Crystal; System; Functional; Remark; Static dielectric constant along a; Static κ along the b axis; c-axis static κ
Ruddlesden-Popper Sr4Sn3O10; stress-free, space group P21/c, the ideal Ruddlesden-Popper cell's axes a ≤ b, single domain at 0 K and fixed strain; PBEsol; the Ruddlesden-Popper cell can't hold tilts that may lower it; 17.7; 17.7; 14.3